Computed values

r²SCAN predicts that ZrO2:Sr (Pca2₁, 3.12% cation-site substitution, 1.56% of O sites vacant for charge balance) (biaxially strained (-3%) (001) film, one Zr31SrO63 special quasi-random supercell, monodomain state, direction 1 the long axis and direction 3 the polar axis, with P measured from fluorite) (remark: not checked against measurements) has a piezoelectric constant e31 of -0.58 C/m², a piezoelectric constant e32 of -2.21 C/m², a piezoelectric constant e15 of -0.01 C/m² and a piezoelectric constant e24 of 0.80 C/m².
transition-state theory with Eckart tunneling on PW6B95-D3(BJ)//ωB97X-D3(BJ) predicts that the gas-phase reaction between SiBr4 and SiH3 yielding SiBr3 and SiH3Br by abstraction has a log10 of the rate constant in cm³ molecule⁻¹ s⁻¹ (100 °C, high-pressure limit) of -15.8, a log10 of the rate constant in cm³ molecule⁻¹ s⁻¹ (200 °C, high-pressure limit) of -15.2, a log10 of the rate constant in cm³ molecule⁻¹ s⁻¹ (300 °C, high-pressure limit) of -14.8 and a log10 of the rate constant in cm³ molecule⁻¹ s⁻¹ (400 °C, high-pressure limit) of -14.5.
rev-vdW-DF2 predicts that the surface reaction WO2F2_ads → WOF2_ads + O_ads on single-crystal W(110) has a W-O distance in the transition state (breaking bond) of 2.71 Å, a magnitude of the transition state's imaginary frequency (rigid slab) of 52 cm-1, a net Bader charge on the adsorbate in the transition state of -1.71 e and a zero-point correction to the forward barrier of -0.01 eV.
HSE06+rVV10 on r2SCAN+rVV10 geometries predicts that single Na atom on suspended monolayer h-BN with a B monovacancy, 2% biaxial tension applied (remark: not checked against measurements; leaving the opening costs more) has a barrier to pass through the sheet from where it lands of 2.97 eV.
r²SCAN gives substitutional phosphorus on the aluminum site in L12 Al3Sc in Pm-3m (remark: not checked against measurements) a lowest principal value of the elastic dipole (positive if it expands the crystal) of -3.3 eV, a middle principal value of the elastic dipole (positive if it expands the crystal) of -3.3 eV and a highest principal value of the elastic dipole (positive if it expands the crystal) of 1.4 eV.
r2SCAN+rVV10 gives the band of the N-C stretch of CH2 bonded to C and N (mixed with the N-C stretch of CH3 bonded to N; skeletal bend at Hf bonded to three N and two O; the higher in wavenumber of 2 such; one mode per cell) at the reacting site after the step O-H* + Hf(NEtMe)4 → O-Hf(NEtMe)3* + HNEtMe on (101) surface of α-cristobalite SiO2 with 4.9 Q³ silanols/nm² (in-plane cell area of 1.6 nm²) (remark: not checked against measurements; the product may have lower forms) an infrared intensity (per cell, field normal to the surface) of 25 km/mol.
vdW-DF2 predicts that CH4 on clean Ta(110) (molecular adsorption, coverage 0.81 nm⁻²) (remark: the same calculation in r2SCAN+rVV10 missed its lab check) has an adsorption energy (negative if bound) of -0.11 eV.
PBEsol on r2SCAN+rVV10 geometries gives an m-HfO2 (111) slab in vacuum (P21/c, 5 cation layers) (with 4 adsorbed H2O per face in a 49 Å² surface unit cell) (remark: the same calculation in r2SCAN+rVV10 missed its lab check) a surface energy (mean of both faces, relative to the crystal and free H2O at 0 K) of -0.2 J/m2 and an energy change from the bare film (per H2O taken up, negative if favorable) of -1.243 eV.